Calculated properties

formula, symmetry, theory, remark, hole mass (harmonic mean over directions) [m_e]
F4 Fr2 H2 K1 Sb1, "I4/mmm, #139", r2SCAN, -, 1.055
As1 Ga4 P2 Sb1, "P-4m2, #115", MGGAC, -, 0.231
Be1 Cd3 Te5 Zn1, "R3m, #160", SOGGA, -, 0.213
Cl1 La1 Pb1 S2, "P2_1/m, #11", r2SCAN, doubtful, 1.874
LiBa2AgP2, P-6m2, LDA, -, 0.147
Al1 As1 Ga2 In1 Sb3, "Cm, #8", TASK, -, 0.132
As1 Cl1 Te1, "P6_3mc, #186", LDA, -, 0.804
Cd2 Mg1 O4 Zn1, "Cm, #8", r2SCAN, -, 0.541